At the HSE level, C14H10CdN12S2 (C2/c) shows a calculated electronic band gap of 3.7 eV.
According to r2SCAN+rVV10, Na4 Sb1 Te8 Y3 (R-3m) has a calculated electronic band gap of 1.6 eV.
At the r²SCAN level, NiPd5Cu2 (Pbam) shows a calculated electronic band gap of 0.0 eV.
At the HSE level, ordered Ba0.2Ca0.8Te (C2/m) shows a calculated electronic band gap of 2.2 eV.